Calculations on Pt6AuSb (space group Fm-3m) with r2SCAN yield a formation energy of -0.08 eV per atom.

With SevenNet-l3i5 (machine-learned potential), we obtain for VNbCN (space group R-3m, No. 166) a formation energy of -0.72 eV per atom.

Calculations on Hf3CN2 (space group Immm) with PET-OMat-S (machine-learned potential) yield a formation energy of -1.59 eV per atom.

With optPBE-vdW, we obtain for NbW3CN3 (space group Amm2, No. 38) a formation energy of -0.49 eV per atom.

With PET-OMAD-S (machine-learned potential), we obtain for SrAgZn (space group Imm2, No. 44) a formation energy of -0.25 eV per atom.

With r2SCAN+D3(BJ), we obtain for BaSrCaB2O6 (space group Cm, No. 8) a formation energy of -3.14 eV per atom.

With PET-MAD-S 1.6 (machine-learned potential), we obtain for Zn2Sn2SSe2Te (space group Pmm2, No. 25) a formation energy of -0.36 eV per atom.

Calculations on HfPdCuIn (space group F-43m, No. 216) with SevenNet-l3i5 (machine-learned potential) yield a formation energy of -0.47 eV per atom.

With r2SCAN, we obtain for V2Nb2CN (space group P3m1, No. 156) a formation energy of -0.74 eV per atom.

With optB88-vdW, we obtain for TiNb5N3 (space group Cm, No. 8) (remark: doubtful: it includes the strain energy of another functional's geometry) a formation energy of -1.17 eV per atom.

With HSE06, we obtain for W2V3C5 (space group P-6m2, No. 187) (remark: doubtful: it includes the strain energy of another functional's geometry) a formation energy of -0.16 eV per atom.

Calculations on Na2ScSbTe4 (space group P2/m, No. 10) with revTPSS (remark: doubtful: it includes the strain energy of another functional's geometry) yield a formation energy of -0.88 eV per atom.

Calculations on InCl2Br (space group Cm, No. 8) with rVV10 yield a formation energy of -1.22 eV per atom.

Calculations on lutetium stannate (Lu2Sn2O7) (space group Fd-3m, No. 227) with MACE-MPA-0 (machine-learned potential) yield a formation energy of -2.76 eV per atom.

With HSE06, we obtain for YPdLi4 (space group F-43m) a formation energy of -0.12 eV per atom.

With rVV10, we obtain for HfSnPtS6 (space group P3m1, No. 156) a formation energy of -0.88 eV per atom.

Calculations on SrPb3O4 (space group I4mm, No. 107) with PBEsol+D3(BJ) (remark: doubtful: it includes the strain energy of another functional's geometry) yield a formation energy of -1.48 eV per atom.

Calculations on ZrC (space group P6/mmm) with OFR2 yield a formation energy of -0.30 eV per atom. Experiment gives ZrC (cubic, Fm-3m) a formation enthalpy of -202 kJ/mol (298 K).

With PBEsol, we obtain for InAl3Bi4 (space group P3m1) a formation energy of 0.11 eV per atom.

Calculations on Cs4Ag2CuAuTe4 (space group Imm2, No. 44) with rev-vdW-DF2 yield a formation energy of -0.66 eV per atom.

With PET-OMAD-S (machine-learned potential), we obtain for La2AlSi (space group Amm2, No. 38) a formation energy of -0.57 eV per atom.

Calculations on Sc4HfZrN4 (space group C2/m, No. 12) with TPSS (remark: doubtful: it includes the strain energy of another functional's geometry) yield a formation energy of -1.59 eV per atom.

With MS-B86bl, we obtain for Nb3TiRh2 (space group P4mm, No. 99) a formation energy of -0.34 eV per atom.

With PBEsol, we obtain for LaPtGeN (space group P4/nmm) a formation energy of -0.99 eV per atom.

Calculations on TaPt6Si4 (space group P-6m2, No. 187) with mBEEF yield a formation energy of -0.57 eV per atom.

With PET-OMat-S (machine-learned potential), we obtain for MgTiRu2 (space group P4/mmm, No. 123) a formation energy of -0.31 eV per atom.

Calculations on TiCuAl6 (space group Fm-3m, No. 225) with PET-OMAD-S (machine-learned potential) yield a formation energy of -0.22 eV per atom.

With SevenNet-0 (machine-learned potential), we obtain for MgLaAu2Zn2 (space group P-3m1, No. 164) a formation energy of -0.57 eV per atom.

With revTPSS, we obtain for MgAu2Sn (space group Pm, No. 6) (remark: doubtful: it includes the strain energy of another functional's geometry) a formation energy of -0.34 eV per atom.

Calculations on SnHg4Se2Te3 (space group R3m) with HSE06 yield a formation energy of -0.13 eV per atom.

With r2SCAN+D3(BJ), we obtain for HfZrTiSe6 (space group P3m1, No. 156) a formation energy of -1.46 eV per atom.

With PBEsol, we obtain for SrPbTe2 (space group R-3m) a formation energy of -1.03 eV per atom.